4H-SiC (space group P63mc), vanadium (V, which isn't a vacancy) on Si's site, 4H polytype, charge -1, spin 1, on the quasi-cubic site of Si, about C3v symmetry, nucleus: C with 4 Si at 1.90 to 1.91 Å, 3.06 Å from the atom with the most spin; DD-PBE0 on HSE06 geometries; A_iso(¹³C) -0.65 MHz; axial component b of the carbon-13 hyperfine tensor (A∥ = a + 2b) 0.66 MHz; ∫(ρ↑ − ρ↓) dV over the atom's Voronoi cell -0.002 electrons
cubic diamond (C), S_C-Mg_C pair, charge -1, spin 1/2, about Cs symmetry, nucleus: C with 4 C at 1.53 to 1.55 Å, 2.52 Å from the atom with the most spin, mean of 2 alike; PBEsol on HSE06 geometries (remark: this charge is never the stable one; probably depends on the cell's size); A_iso(¹³C) 24.7 MHz; axial component b of the carbon-13 hyperfine tensor (A∥ = a + 2b) 0.45 MHz; ∫(ρ↑ − ρ↓) dV over the atom's Voronoi cell 0.016 electrons